Simulation summary

Na2Mg(H2P2O7)2·4H2O (P21/m)
functional: r2SCAN+rVV10
calculated energy band gap: 5.94 eV

Cu2HfZr3 (P4/mmm, #123)
functional: DFT (r2SCAN)
calculated energy band gap: 0.00 eV

C8H7EuO9S (P-1)
functional: hybrid DFT (HSE06)
calculated energy band gap: 2.68 eV

C14H17NO2 (P21, #4)
functional: hybrid DFT (HSE06)
calculated energy band gap: 5.35 eV